First-principles data

Calculations on Ag substituting for Mg (site 2 of 2) in Mg2ZnWO6 (space group R3) (1 in 8) with DFT-PBEsol yield a total spin moment per cell of 1 μB and a maximum local spin moment of 0.410 μB.
With MS-B86bl, we obtain for Rh substituting for Al in Ca4Al6O13 (space group I-43m) (1 in 12) a total spin moment per cell of 2.002 μB and a maximum local spin moment of 1.311 μB.
Calculations on substitutional hafnium on the uranium site in As4U3 (space group I-43d) (1 of 12 replaced) with DFT-HSE06 yield a total spin moment per cell of 21.99 μB.
With TASK, we obtain for substitutional phosphorus on the oxygen site (next to 1 Ge) in Bi2Ge3O9 (space group P63/m) (1 of 18 replaced) a total spin moment per cell of 0.999 μB and a maximum local spin moment of 0.392 μB.
With PBEsol+D3(BJ), we obtain for substitutional nitrogen on the oxygen site (site 5 of 5) in Li4O5Te (space group P-1) (1 of 20 replaced) a total spin moment per cell of 0.996 μB and a maximum local spin moment of 0.527 μB.
Calculations on substitutional silicon on the bismuth site in Bi4Ce3Pt3 (space group I-43d) (1 of 16 replaced) with DFT-PBEsol yield a total spin moment per cell of 0.998 μB and a maximum local spin moment of 0.373 μB.
Calculations on a neutral Mg-on-Hf antisite in MgZnHfO4 (space group Imma) (28-atom cell) with optB88-vdW (remark: doubtful: the moment doesn't fit the electron count, so bands are partly filled on this k-mesh) yield a total spin moment per cell of 1.704 μB and a maximum local spin moment of 0.259 μB.
With optB88-vdW, we obtain for substitutional gold on the zinc site in orthorhombic zinc germanium nitride (1 of 8 replaced) a total spin moment per cell of 0.997 μB and a maximum local spin moment of 0.329 μB.
Calculations on a neutral interstitial copper atom in HfPt2S10Sn2 (space group P3m1) (45-atom simulation cell) with DFT (LDA) (remark: doubtful) yield a total spin moment per cell of 0.000 μB and a maximum local spin moment of 0.000 μB.
Calculations on Co substituting for Ag in AgAlO2 (space group P63/mmc) (1 in 8) with SCAN+rVV10 yield a total spin moment per cell of 2 μB and a maximum local spin moment of 2.008 μB.
With HLE17, we obtain for a neutral hydrogen monovacancy (site 4 of 4) in FH4MnO5P (space group P-1) (24-atom simulation cell) a total spin moment per cell of 9 μB and a maximum local spin moment of 4.685 μB.
With HLE17, we obtain for substitutional nitrogen on the oxygen site in Fr2NiO2 (space group I4/mmm) (1 of 10 replaced) a total spin moment per cell of 11.01 μB and a maximum local spin moment of 1.225 μB.